DFT results

Calculations on the (100) surface of VO2 in Cmcm (8.4 Å film) with HSE06 hybrid DFT (remark: doubtful: it includes the strain energy of another functional's geometry) yield a surface formation energy of 1.36 J/m².
With rSCAN, we obtain for chalcopyrite CGSe(110) (7.9 Å film) (remark: doubtful: it includes the strain energy of another functional's geometry) a surface formation energy of 0.43 J/m².
With HSE06 hybrid DFT, we obtain for Ga4ZrSc(010) in Imm2, no. 44 (9.8 Å film) (remark: doubtful: it includes the strain energy of another functional's geometry) a surface formation energy of 1.63 J/m².
With WC, we obtain for Mo2Ti3(0001) in R-3m, no. 166 (4.6 Å film) (remark: doubtful: it includes the strain energy of another functional's geometry) a surface formation energy of 2.46 J/m².
With DFT (PBEsol), we obtain for Al5Ni4Ru(110) in C2/m, no. 12 (7.7 Å film) a surface formation energy of 2.08 J/m².
With PET-OMat-S (machine-learned potential), we obtain for Au2YMg(110) in P4/mmm, no. 123 (9.6 Å film) a surface formation energy of 0.74 J/m².
With vdW-DF3-opt2, we obtain for AgPt4(100) in I4/m, no. 87 (9.4 Å film) (remark: doubtful: it includes the strain energy of another functional's geometry) a surface formation energy of 2.19 J/m².
With r2SCAN+rVV10, we obtain for Rh2MgSi(001) in Cmcm, no. 63 (14.0 Å film) (remark: doubtful: it includes the strain energy of another functional's geometry) a surface formation energy of 2.30 J/m².